| Crystal | Case | Theory | Remark | Lowest (imaginary) vibrational frequency of B in the frozen host, of three modes [cm⁻¹] | Middle of the three B normal-mode frequencies in a rigid host [cm⁻¹] | Wavenumber of the highest of three localised boron modes in a rigid host [cm⁻¹] |
|---|---|---|---|---|---|---|
| an extra B atom in amorphous Ta36Si14N50 | in one cell, at the highest saddle of the easiest endless path, with nearby atoms N 1.87, Si 1.96, Ta 2.07, Ta 2.11, Ta 2.19 Å away | r2SCAN meta-GGA | a learned potential made the glass | 319 | 773 | 874 |